According to derived from G0W0@r2SCAN (with r2SCAN's spin-orbit coupling added), Li4CdP2 (R3m, #160) has a calculated mismatch between 2.3 eV and the gap by G0W0 with spin-orbit coupling of 0.26 eV.

At the derived from G0W0@r2SCAN (with r2SCAN's spin-orbit coupling added) level, K4HgAs2 (R-3m) shows a calculated mismatch between 2.3 eV and the gap by G0W0 with spin-orbit coupling of 0.43 eV.

At the derived from G0W0@r2SCAN (with r2SCAN's spin-orbit coupling added) level, bismuth selenoiodide (Pnma, #62) shows a calculated mismatch between 2.3 eV and the gap by G0W0 with spin-orbit coupling of 0.69 eV.